When adsorbed CH2CHCHC on Si-terminated C54-TiSi2(111) is calculated with RPBE//rev-vdW-DF2 (remark: the same calculation in rev-vdW-DF2 missed its lab check; the surface itself rearranges), the formation energy ΔEf with respect to gaseous CH4 and H2 is 5.59 eV. When the removal of one surface atom as Mo(g) on Mo(110) surface carrying 10.7 adsorbed hydrogen atoms per nm², with no termination before adsorption (0.84 nm² cell) is calculated with rev-vdW-DF2//r²SCAN+rVV10 (remark: not checked against measurements; an upper bound), the lowest-energy removal cost among the sites examined, any ligands taken off the surface is 8.23 eV. When the gas-phase dissociative ionization e⁻ + SbH2I → SbHI⁺ + H + 2 e⁻ is calculated with CCSD(T)//ωB97X-D3(BJ) (remark: not checked against measurements), the thermochemical threshold at 0 K is 10.70 eV. We ran HSE06 on Be on Si's site in 3C-SiC (F-43m) (remark: may be too deep) and found that its ZPL position for hole capture by a center of charge -2 is 1.24 eV, its relaxation energy for hole capture in charge state -2 is 0.44 eV, its average phonon energy ⟨ħω⟩ for hole trapping at a defect of charge -2 is 50 meV, its S (Huang–Rhys, lower bound) for h⁺ capture at q = -2 is 8.7, its classical hole capture barrier (q = -2) is 0.36 eV and its free-to-bound emission peak (radiative hole capture, initial q = -2) is 0.80 eV.